Calculated properties

According to r²SCAN, the N-As pair (N_Si–As_Si) in diamond cubic Si (lowest-energy structure taken separately for each charge) has a lowest principal value of the force dipole tensor at defect charge q = 0 (positive when it dilates the crystal) of -19.0 eV, an intermediate principal elastic dipole component, charge 0 (sign convention: positive = expansive) of -19.0 eV and a largest principal value of the elastic dipole tensor in charge state 0 (positive for lattice expansion) of 4.4 eV.
At the GGA-PBEsol level, interstitial In in 3C-SiC (F-43m) (in the lowest form on its migration path) (remark: not checked against measurements) shows a lowest diagonal component of the elastic dipole tensor in its principal axes, for charge state +3 and a Fermi level at the valence band edge (positive if it swells the crystal) of 21.7 eV, a middle eigenvalue of the elastic dipole tensor, charge state +3, EF at the valence band maximum (positive for lattice expansion) of 27.0 eV and a P_max(q = +3, EF = E_VBM), largest eigenvalue of the elastic dipole tensor (positive = expansion) of 28.9 eV.
At the DD-r2SCAN level, the vacancy-vacancy pair (V_O–V_O) in m-HfO2 (lowest-energy structure taken separately for each charge) (remark: the pair may not be bound; not checked against measurements) shows a lowest diagonal component of the elastic dipole tensor in its principal axes, for charge state +4 and a Fermi level at the valence band edge (positive if it swells the crystal) of -2.6 eV, a middle eigenvalue of the elastic dipole tensor, charge state +4, EF at the valence band maximum (positive for lattice expansion) of 3.5 eV and a P_max(q = +4, EF = E_VBM), largest eigenvalue of the elastic dipole tensor (positive = expansion) of 22.2 eV.